DFT results

According to HSE06, Sc<sub>3</sub>GeS<sub>2</sub> [Immm] has a DOS near E<sub>F</sub> (about ±0.2 eV) of 0.241 states/eV per atom.
At the HSE06+D3(BJ) level, a sheet of VZr<sub>2</sub>Te<sub>6</sub> [C2/m] (1 monolayer) shows a DOS near E<sub>F</sub> (about ±0.2 eV) of 0.157 states/eV per atom, a spin polarisation in the vicinity of the Fermi level of 6.05 % and a maximum site-projected spin moment of 2.048 μB.